Calculated properties

At the r2SCAN meta-GGA level, ScZnGa2 in Cmcm shows a permittivity at 633 nm (ε1) of 3.6 and a permittivity at 633 nm (ε2) of 25.
According to r2SCAN meta-GGA, La₄AgGa₂ in R3̄m, rhombohedral has a permittivity at 633 nm (ε1) of -0.21 and a permittivity at 633 nm (ε2) of 18.
According to r2SCAN meta-GGA, WPt2Ag in P4/mmm has a permittivity at 633 nm (ε1) of -7.6 and a permittivity at 633 nm (ε2) of 25.
At the r2SCAN meta-GGA level, LiSc₃Ru₂ in P4/mmm, tetragonal shows a permittivity at 633 nm (ε1) of -0.13 and a permittivity at 633 nm (ε2) of 16.
At the r2SCAN meta-GGA level, Sc₃Pd₁₂In in P4/mmm, tetragonal shows a permittivity at 633 nm (ε1) of 15 and a permittivity at 633 nm (ε2) of 25.
At the r2SCAN meta-GGA level, Ba2Mg3Pt2 in C2/m shows a permittivity at 633 nm (ε1) of -6.1 and a permittivity at 633 nm (ε2) of 13.
At the r2SCAN meta-GGA level, Ba₂Pt₂Al in C2/c, monoclinic shows a permittivity at 633 nm (ε1) of -5.3 and a permittivity at 633 nm (ε2) of 14.
According to r2SCAN meta-GGA, Hf₅Al₃C in P6₃/mcm, hexagonal has a permittivity at 633 nm (ε1) of -2.1 and a permittivity at 633 nm (ε2) of 19.
At the r2SCAN meta-GGA level, TaPd2Cu2 in C2/m shows a permittivity at 633 nm (ε1) of 3.7 and a permittivity at 633 nm (ε2) of 26.
At the r2SCAN meta-GGA level, BaCu₅Ga₂ in Immm, orthorhombic shows a permittivity at 633 nm (ε1) of -17 and a permittivity at 633 nm (ε2) of 10.
According to r2SCAN+rVV10, BiSn₄Te₅ in I4/m, tetragonal has a permittivity at 633 nm (ε1) of -29 and a permittivity at 633 nm (ε2) of 37.
According to r2SCAN meta-GGA, MgHfSn₂ in R3̄m, rhombohedral has a permittivity at 633 nm (ε1) of 7.3 and a permittivity at 633 nm (ε2) of 34.
According to r2SCAN meta-GGA, Rh₅IrPt₆ in Immm, orthorhombic has a permittivity at 633 nm (ε1) of -29 and a permittivity at 633 nm (ε2) of 26.
At the r2SCAN meta-GGA level, LaNiIn4 in Cmcm shows a permittivity at 633 nm (ε1) of -7.0 and a permittivity at 633 nm (ε2) of 23.
According to r2SCAN meta-GGA, TiPdPtGa in I4̄m2, tetragonal has a permittivity at 633 nm (ε1) of 4.7 and a permittivity at 633 nm (ε2) of 21.
According to r2SCAN meta-GGA, Sc2Pd9Zn in P4/mmm has a permittivity at 633 nm (ε1) of 15 and a permittivity at 633 nm (ε2) of 20.